crystal & space group & case & functional & remark & result & observed \\
\hline
Ag2Al3 & I4/mmm & on the lattice of Ru2Al3 & DFT (r2SCAN) & - & c-axis resistivity scaling figure of merit (ρ$_{0λ}$) 9.038 10⁻¹⁶ Ω m² & - \\
dimagnesium carbide & Fm$\bar{3}$m, cubic & - & DFT (r2SCAN) & - & lattice parameter along the a axis 5.422 Å; mass per unit volume 2.526 g/cm3; mean nearest-neighbour distance 2.348 Å; mean Mg–neighbor distance (4 nearest neighbors) 2.348 Å & density = 2.503 g/cm³ (cubic) \\
Zr$_{4}$Se$_{7}$S & Cm, monoclinic & - & r2SCAN+D3(BJ) & - & mass per unit volume 5.138 g/cm3; mean nearest-neighbour distance 2.656 Å; lattice parameter along the a axis 25.72 Å; cell parameter along the b axis 3.778 Å; lattice parameter c 6.530 Å; cell angle beta (conventional cell) 104.7 degrees & - \\
CsCl-type TiRu & - & uniaxially strained by -3% along [111] & SevenNet-l3i5 (machine-learned potential) & without LO-TO splitting & highest-frequency Γ mode without LO–TO splitting 194 cm-1 & - \\
scandium gallium oxide (Sc$_{3}$GaO) & Pm$\bar{3}$m, cubic & - & DFT-PBEsol & without LO-TO splitting & highest-frequency Γ mode without LO–TO splitting 532 cm-1 & - \\
CdPbBi2 & I-42d & - & DFT-PBEsol & - & V/N 38.9 A^3/atom & - \\
Ru-Cu compound Ru$_{2}$Cu & I4/mmm, tetragonal & - & DFT (LDA) & - & near-Fermi-level density of states (DOS, window half-width ≈ 0.2 eV) 0.743 states/eV per atom; Fermi-surface average of v$_{F}$ 4.979 10⁵ m/s & - \\
tungsten vanadium oxide (WVO$_{4}$) & Imm2, orthorhombic & - & SCAN+rVV10 & - & near-Fermi-level density of states (DOS, window half-width ≈ 0.2 eV) 0.226 states/eV per atom; spin polarization near the Fermi level 32.23 %; maximum local spin moment 1.892 μ_B & - \\
Zn$_{2}$Cd$_{3}$Se$_{2}$Te$_{3}$ & Imm2, orthorhombic & at 2 GPa & B3PW91 & - & calculated E$_{gap}$ 1.87 eV & - \\
La-Y-Pt compound LaYPt$_{2}$ & Amm2, orthorhombic & +1.6% (001) biaxial strain, out-of-plane dimension fixed & hybrid DFT (HSE06) & - & calculated E$_{gap}$ 0.00 eV & - \\
HfZrTiN3 & P-6m2 & - & hybrid DFT (HSE06) & - & calculated E$_{gap}$ 0.00 eV & - \\
Sc-Ti-W compound ScTiW$_{4}$ & F$\bar{4}$3m, cubic & - & PET-OMAD-S (machine-learned potential) & - & bulk modulus 203 GPa & - \\
silver gold gallium selenide (AgAuGa$_{2}$Se$_{4}$) & P2/m, monoclinic & - & DFT-PBEsol & - & isotropic aggregate V$_{P}$ 1.661 km/s; transverse sound velocity v$_{t}$ of the polycrystalline aggregate 0.924 km/s; Debye characteristic temperature from elastic data 99.29 K & - \\
Ta-Mn-Rh compound TaMnRh$_{2}$ & P4/mmm, tetragonal & - & MACE-MPA-0 (machine-learned potential) & - & second-order elastic constant C$_{44}$ 118.7 GPa; Poisson's ratio (Voigt–Reuss–Hill average) 0.302; isotropic aggregate V$_{P}$ 5.283 km/s; transverse sound velocity v$_{t}$ of the polycrystalline aggregate 2.811 km/s; Debye characteristic temperature from elastic data 381.3 K & - \\
Sn$_{2}$AsS & R$\bar{3}$m, rhombohedral & uniaxially strained by -3.6% along [11$\bar{2}$0] & PET-OMat-S (machine-learned potential) & - & strain-induced change in total energy 6.281 meV atom⁻¹; longitudinal stress in uniaxial tension (+) or compression (−) -2.223 GPa & - \\
BaCa2S3 & Immm & - & HSEsol & - & calculated minimum vertical band gap 2.878 eV & - \\
Ir-Al compound IrAl$_{3}$ & Pm$\bar{3}$n, cubic & - & SevenNet-0 (machine-learned potential) & - & V/N 14.6 A^3/atom & - \\
Sc-Ru-Mg compound Sc$_{2}$RuMg & P4/mmm, tetragonal & at 1.5 GPa & DFT-PBEsol & - & near-Fermi-level density of states (DOS, window half-width ≈ 0.2 eV) 0.553 states/eV per atom; Fermi-surface average of v$_{F}$ 3.267 10⁵ m/s & - \\
potassium silver vanadium oxide (KAg$_{2}$VO$_{4}$) & I$\bar{4}$2m, tetragonal & - & hybrid DFT (HSE06) & without LO-TO splitting & highest-frequency Γ mode without LO–TO splitting 832 cm-1 & - \\
Ti-Ag-Ga compound Ti$_{3}$Ag$_{2}$Ga & P4/mmm, tetragonal & - & r2SCAN+SOC & - & ΔE$_{f}$ -0.12 eV atom⁻¹ & - \\
Sr-In compound Sr$_{2}$In & I4/mmm, tetragonal & - & DFT-PBEsol & - & bulk modulus 20 GPa & - \\
Ca-Pd-Ag compound Ca$_{2}$Pd$_{3}$Ag & R$\bar{3}$m, rhombohedral & - & DFT-PBEsol & - & lowest zone-center optical phonon frequency (negative if imaginary) 58.09 cm-1; 300 K lattice-scattering resistivity in the basal plane 12.62 μΩ cm; phonon resistivity ρ$_{ph}$ parallel to c at room temperature 9.543 μΩ cm; total EPC strength λ 0.175; electron MFP at room temperature 14.71 nm & - \\
WMo$_{3}$S$_{6}$Te$_{2}$ & P3m1, trigonal & +2.4% (0001) biaxial strain, out-of-plane dimension fixed & r2SCAN+rVV10 & - & lowest zone-center optical phonon frequency (negative if imaginary) 16.04 cm-1 & - \\
magnesium mercury zinc telluride (Mg$_{2}$Hg$_{3}$Zn$_{3}$Te$_{8}$) & P3m1, trigonal & - & DFT-PBEsol & - & lowest zone-center optical phonon frequency (negative if imaginary) 13.15 cm-1; mean κ$_{lat}$ (T = 300 K) 1.503 W/mK; κ$_{lat}$ ⊥ c at room temperature 1.777 W/mK; average lattice thermal conductivity of the isotopically pure crystal at room temperature 1.523 W/mK & - \\